With PBEsol (partly with r2SCAN force constants) + T-matrix and Boltzmann transport, we obtain for Mn on Si's site in 4H-SiC in P63mc (4H polytype, quasi-cubic (k) Si site, charge +1, 2 unpaired electrons, no free-carrier scattering, 1e20 defects/cm³, averaged over directions) (remark: the same calculation in r2SCAN missed its lab check on dopants that give free carriers; the defect's scattering is probably a little low; leaves out scattering by the defect's spin or reorientation; from a small supercell, whose images affect the defect strongly) a κ_L at 200 K of 402 W/m·K, a κ_L at 400 K of 161 W/m·K and a κ_L at 600 K of 107 W/m·K.